Calculated properties

We ran rev-vdW-DF2 on the band of the bend of OH bonded to two Hf (the higher in wavenumber of 2 such; 2 modes per cell) at the reacting site before the step O-H* + MoOCl4 → O-MoOCl3* + HCl on hydroxylated m-HfO2(-111) (2.3 terminal OH and 2.3 μ-OH per nm²) (computational cell 1.3 nm² in area) (remark: such values missed their lab check in r2SCAN+rVV10; other bonds also changed, which the equation doesn't show) and found that its intensity-weighted band centre (harmonic) is 1075 cm-1.
We ran r2SCAN+rVV10 on a gain peak (mostly the O-H stretch of hydrogen-bonded OH bonded to Si; the lower in wavenumber of 2 such) in the infrared difference spectrum (after less before, reacting groups only, field normal to the surface, 20 cm-1 line width) of the step O-SiMe3* + Sn(NMe2)4 → O-Sn(NMe2)3* + SiMe3(NMe2) (earlier: SiMe3(NMe2) binds at O-H and loses NMe2 as HNMe2) on hydroxylated α-cristobalite SiO2(101) (single silanols, 4.9 OH/nm²) (computational cell 1.6 nm² in area) (remark: such values missed their lab check in r2SCAN+rVV10; the product may have lower forms) and found that its harmonic vibrational wavenumber ν̃ is 2909 cm-1.
When the band of the antisymmetric deformation of CH3 bonded to C (2 modes per cell) at the reacting site after the step Si-H* + Ru(EtCp)(dmpd) → Si-Ru(EtCp)* + Hdmpd (dmpd = 2,4-dimethylpentadienyl) on Si(100)-(2×1), with one H on each dimer atom (1.2 nm² cell) is calculated with rev-vdW-DF2 (remark: the product may have lower forms), the intensity-weighted band centre (harmonic) is 1434 cm-1.
We ran rev-vdW-DF2 on the band of the umbrella of CH3 bonded to Si (3 modes per cell) at the reacting site after the step SiMe3(NMe2) → SiMe3* + NMe2* on pristine m-ZrO2(-111) surface (computational cell 1.3 nm² in area) (remark: such values missed their lab check in r2SCAN+rVV10; the product may have lower forms) and found that its intensity-weighted band centre (harmonic) is 1231 cm-1.
When a N-on-O substitution neighboring the Zn self-interstitial in ZnO (charge +1, C1 symmetry, local vibrational mode: the 2nd highest of 3 found about its light atoms) is calculated with RPBE at r2SCAN's lattice (remark: its lab check passed, but had no case like this; may lie within the host's longitudinal optical band), the ω_harm is 595 cm-1.
When the band of the antisymmetric N-H stretch of weakly hydrogen-bonded NH2 bonded to Si (2 modes per cell) at the reacting site after the step N-H* + HfBr4 → N-HfBr3* + HBr on β-Si3N4(0001) surface terminated with 6.0 NH2 and 6.0 NH per nm² (computational cell 1.5 nm² in area) is calculated with DFT (PBEsol) (remark: such values missed their lab check in r2SCAN+rVV10; the product may have lower forms), the intensity-weighted band centre (harmonic) is 3483 cm-1.
We ran DFT (PBEsol) on the band of the scissor of CH2 bonded to C and three Mo (one mode per cell) at the reacting site after the step Et* → CH2=CH2* + H* (earlier: Et is adsorbed alone) on bare molybdenum (110) substrate (computational cell 1.1 nm² in area) (remark: such values missed their lab check in r2SCAN+rVV10; the product may have lower forms) and found that its harmonic vibrational wavenumber ν̃ is 1396 cm-1.
We ran r2SCAN+rVV10 on the band of the Si-H stretch of SiH2 bonded to two O (the lower in wavenumber of 2 such; one mode per cell) at the reacting site after the step O-H* + O-SiH2(NHtBu)* → (O)2SiH2* + tBuNH2 (earlier: SiH2(NHtBu)2 binds at O-H and loses NHtBu as tBuNH2) on amorphous InGaZnO4 with 6.9 OH per nm² (1.2 nm² cell) (remark: such values missed their lab check in r2SCAN+rVV10; one small patch, and a learned potential made the glass; the product may have lower forms) and found that its harmonic vibrational wavenumber ν̃ is 2112 cm-1, its anharmonic frequency (Morse estimate) is 2031 cm-1 and its ν̃_harm with H replaced by ²H is 1518 cm-1.